Simulation summary

r2SCAN meta-GGA gives ordered CaTe$_{0.2}$S$_{0.8}$ (space group I4/mmm) a mass per unit volume of 3.02 g/cm^3, a formation energy ΔE$_{cp}$ relative to the most competing phases of 66 meV per atom and an E$_{coh}$ of 4.74 eV atom⁻¹.
r2SCAN meta-GGA gives SnTa$_5$ (space group Cmmm) a mass per unit volume of 15.38 g/cm^3, a formation energy ΔE$_{cp}$ relative to the most competing phases of 40 meV per atom, an E$_{coh}$ of 7.16 eV atom⁻¹ and a D(E$_F$) of 0.56 per eV per atom.
LAK predicts that Li2Mg3Si2 (space group R3m) has a mass per unit volume of 1.88 g/cm^3 and a formation energy ΔE$_{cp}$ relative to the most competing phases of 12 meV per atom.
r2SCAN meta-GGA predicts that ordered FeGa$_{0.2}$Al$_{0.8}$ (space group P4/mmm) (without spin polarization) has a mass per unit volume of 6.59 g/cm^3, an E$_{coh}$ of 4.06 eV atom⁻¹ and a D(E$_F$) of 1.40 per eV per atom.
r2SCAN meta-GGA predicts that Bi$_4$LiNb$_3$O$_{14}$ (space group C2/c) has a mass per unit volume of 7.44 g/cm^3, a formation energy ΔE$_{cp}$ relative to the most competing phases of -8 meV per atom and an E$_{coh}$ of 5.37 eV atom⁻¹.
r2SCAN+rVV10 gives ordered HgTe$_{0.2}$S$_{0.8}$ (space group P3m1) a mass per unit volume of 7.66 g/cm^3, a formation energy ΔE$_{cp}$ relative to the most competing phases of 63 meV per atom, an E$_{coh}$ of 2.02 eV atom⁻¹ and a D(E$_F$) of 0.05 per eV per atom.
r2SCAN meta-GGA gives FeNi4Zn3 (space group P4/mmm) a mass per unit volume of 8.75 g/cm^3, a formation energy ΔE$_{cp}$ relative to the most competing phases of 17 meV per atom, an E$_{coh}$ of 3.66 eV atom⁻¹ and a D(E$_F$) of 0.43 per eV per atom.
r2SCAN meta-GGA gives AlCeSi$_2$ (space group P$\bar{3}$m1) a mass per unit volume of 4.44 g/cm^3, a formation energy ΔE$_{cp}$ relative to the most competing phases of -6 meV per atom, an E$_{coh}$ of 4.75 eV atom⁻¹ and a D(E$_F$) of 0.40 per eV per atom.